Pb2MgS3 (P-3m1) | DFT-LDA | Hill-averaged shear modulus GH: 34.70 GPa | E_Hill: 89.37 GPa | elastic constant C11: 107.0 GPa | elastic constant C12: 45.05 GPa | elastic constant C13: 54.28 GPa